{"formula": "amorphous HfO2 surface with an OH density of 6.7 nm⁻²", "case": "trimethylindium adsorbed on a full inhibitor layer of (dimethylamino)trimethylsilane (bound by SiMe3(NMe2) + H* → SiC3H9* + C2H7N; 2.5 per nm²), less one molecule per cell,, 1.19 nm² supercell", "xc": "transition-state theory on optB88-vdW//r²SCAN+rVV10", "remark": "not checked against measurements; one patch of a glass that a learned potential made; with estimated vibrations", "Arrhenius activation energy of molecular desorption (250 °C) [eV]": 1.19, "log10 of the rate constant of molecular desorption in s⁻¹ (150 °C)": 5.7, "log10 of the rate constant of molecular desorption in s⁻¹ (250 °C)": 8.4, "log10 of the rate constant of molecular desorption in s⁻¹ (350 °C)": 10.3}
{"formula": "bare Ru(0001) surface", "case": "reaction Ru(tmm)(CO)3 → C7H5O3Ru* + H* (by C-H scission; Ru(tmm)(CO)3 = tricarbonyl(trimethylenemethane)ruthenium) at a full inhibitor layer of diethyl disulfide (bound by Et2S2 → 2 C2H5S*; 2.5 per nm²), 1.57 nm² surface unit cell, gas-phase pressure of 10 Pa", "xc": "transition-state theory on optB88-vdW//r²SCAN+rVV10", "remark": "not checked against measurements; an unconfirmed saddle; the inhibitors move aside, over an unknown barrier; with estimated vibrations", "log10 of the rate constant of the reaction from the adsorbed state in s⁻¹ (250 °C)": 3.7}
{"formula": "bare Cu(111)", "case": "reaction [C4H2S]H* + RuO4 → [C4H2S]ORuO2(OH)* at a full inhibitor layer of thiophene (bound by thiophene → C4H3S* + ½ H2; 4.7 per nm²), 1.48 nm² cell", "xc": "r²SCAN+rVV10", "remark": "not checked against measurements", "transition-state energy (relative to the separated reactants) [eV]": -0.31, "reaction energy (from the separated reactants to the adsorbed products) [eV]": -2.12}
{"formula": "amorphous SiO2 surface with an OH density of 4.1 nm⁻²", "case": "reaction [C4H9O3P]H* + Hf(MeCp)2Me(OMe) → [C4H9O3P]Hf(MeCp)2(OMe)* + CH4 (Hf(MeCp)2Me(OMe) = methoxo(methyl)bis(methylcyclopentadienyl)hafnium) at a full inhibitor layer of butylphosphonic acid (bound by BuPO3H2 + OH* → PC4H10O3* + H2O; 3.4 per nm²), 1.45 nm² surface unit cell, gas-phase pressure of 10 Pa", "xc": "transition-state theory on rev-vdW-DF2//r²SCAN+rVV10", "remark": "not checked against measurements; from a constrained structure, not a true saddle; one patch of a glass that a learned potential made; the slab has a lower form; the top may be a constrained point on the way into the layer; with estimated vibrations", "log10 of the rate constant of the reaction from the adsorbed state in s⁻¹ (250 °C)": -2.9, "log10 of the reaction probability per collision (250 °C)": -14.6}
{"formula": "bare W(110)", "case": "HfCl4 adsorbed on a full inhibitor layer of (dimethylamino)dimethyl(3,3,3-trifluoropropyl)silane (bound by SiMe2(C2H4CF3)(NMe2) → SiC6H13NF3* + CH3*; 1.3 per nm²), less one molecule per cell,, 1.48 nm² cell", "xc": "r²SCAN+rVV10", "shortest distance from the molecule's Cl to the surface's W [Å]": 2.52, "shortest distance from the molecule's Hf to the surface's W [Å]": 2.75, "height of the precursor's Hf above the undisturbed layer's top heavy atom [Å]": -2.5, "net Bader charge of the adsorbed molecule [e]": -0.77}
{"formula": "clean TiN(100) surface", "case": "reaction MoO2(acac)2 → C10H13MoO6* + H* (by C-H scission, on the surface's metal atoms; MoO2(acac)2 = bis(acetylacetonato)dioxomolybdenum) at a full inhibitor layer of aniline (bound by aniline → C6H6N* + ½ H2; 4.5 per nm²), less one molecule per cell,, 1.78 nm² supercell", "xc": "optB88-vdW//r²SCAN+rVV10", "remark": "not checked against measurements; from a constrained structure, not a true saddle; its electronic state is in doubt; other bonds change too", "activation barrier (from the adsorbed state) [eV]": 1.12}
{"formula": "(NH2 + H)/Si(100)-(2×1) (1 NH2 and 1 H per dimer, all NH2 on the same side of the row)", "case": "HfCl4 adsorbed on a full inhibitor layer of butanethiol (bound by BuSH + NH2* → C4H9S* + NH3; 3.4 per nm²), less one molecule per cell,, 1.18 nm² supercell", "xc": "HSE06-D3(BJ)//r²SCAN+rVV10", "remark": "not checked against measurements", "molecular adsorption energy (negative if bound) [eV]": -1.68}
{"formula": "amorphous Al2O3 surface with an OH density of 7.2 nm⁻²", "case": "reaction [C6H5N]H* + MoO2(acac)2 → [C6H5N]MoO2(acac)* + Hacac (MoO2(acac)2 = bis(acetylacetonato)dioxomolybdenum) at a full inhibitor layer of aniline (bound by aniline + OH* → C6H6N* + H2O; 4.5 per nm²), 1.11 nm² supercell", "xc": "r²SCAN+rVV10", "remark": "not checked against measurements; from a constrained structure, not a true saddle; one patch of a glass that a learned potential made; the slab has a lower form", "transition-state energy (relative to the separated reactants) [eV]": 3.90}